* the reaction AlH(CH3)2* → AlH(CH3)* + CH3* on Al-terminated γ-TiAl(110) precovered with 17.5 Al per nm², 1.37 nm² cell: rev-vdW-DF2 (remark: this method missed its lab check on clean surfaces' barriers; the barrier may be far too high, as the top wasn't joined to the reactant; no saddle, as the path falls straight to the products) maximum energy along the proposed path relative to the separately adsorbed products 0.32 eV, E_max of the proposed path vs. gas-phase reactant -0.99 eV